Nb(110)/BeS(110) stack by r2SCAN+rVV10 (remark: this method failed a lab check: work of separation) => separation work 1.72 J m-2
Ti3SiC2(0001)/hexagonal NbN(10-11) stack by r2SCAN+rVV10 => separation work 3.82 J m-2, smallest cross-interface atomic separation 2.58 Å, contact potential across the interface 1.19 eV
Sb2S3(101)/Bi2OS2(001) stack by r2SCAN+rVV10 => separation work 0.291 J m-2, smallest cross-interface atomic separation 3.22 Å, interfacial dipole shift 0.00148 eV
PbS(100)/SiS2(010) stack by r2SCAN+rVV10 => separation work 0.235 J m-2, smallest cross-interface atomic separation 3.41 Å, interfacial dipole shift 0.0512 eV
Cr2AlC(0001)/Ti5Se4(110) stack, coincidence cell 2 by r2SCAN+rVV10 => separation work 2.45 J m-2, smallest cross-interface atomic separation 2.30 Å, contact potential across the interface 1.06 eV
cubic CdS(110)/perovskite CaSnO3(001) stack by r2SCAN+rVV10 => separation work 1.30 J m-2, smallest cross-interface atomic separation 2.28 Å, interfacial dipole shift 0.321 eV
Ag(111) on top of C-terminated Ti3AlC(001) by r2SCAN+rVV10 => ideal work of separation (W_sep) 2.03 J m-2, metal–substrate work of adhesion Wa (not exceeding 2σ_metal) 2.03 J m-2, Young's contact angle 50.1 degrees, interlayer distance at the interface 2.25 Å
I4/mcm Co2B(101) on Pnma NiSi(011) by r2SCAN+rVV10 => separation work 4.46 J m-2, smallest cross-interface atomic separation 2.11 Å, contact potential across the interface -0.327 eV
RuO2(101)/Li2O(111) stack by r2SCAN+rVV10 (remark: this method failed a lab check: work of separation) => separation work 0.726 J m-2
Fm-3m LaMg3(100) on Fm-3m HoAs(100) by r2SCAN+rVV10 => separation work 1.19 J m-2, smallest cross-interface atomic separation 2.71 Å, contact potential across the interface -0.825 eV
HfSi(110)/LiRhO2(0001) stack by r2SCAN+rVV10 (remark: this method failed a lab check: work of separation) => separation work 1.06 J m-2
VFeSb(110)/MoO3(100) stack by r2SCAN+rVV10 => separation work 1.80 J m-2, smallest cross-interface atomic separation 1.83 Å, interfacial dipole shift -2.37 eV